Simulation summary

According to B3LYP-D4/C-PCM with no outer waters, [Ni(CH₂N₅)(H₂O)₅]⁺(aq) (octahedral, triplet, ligand bound by 1 ring N; ligand, in any protonation state: 5-aminotetrazolate) has a bond length d(Ni–N) to the ligand's ring donor atom of 2.037 Å, a distance from Ni to the nearest coordinated water oxygen of 2.097 Å and a maximum Ni–O(water) bond length of 2.114 Å.